First-principles data

crystal  case  method  shortest Sb-Mo distance from the solute [Å]  Bader charge of the Sb solute [e]  Voronoi volume of the Sb solute [Å³]
Sb impurity at the bcc-Mo Σ13(431)[-111] STGB  ground-state solute position, one solute per 1.01 nm² of boundary  r2SCAN meta-GGA  2.77  -0.40  18.7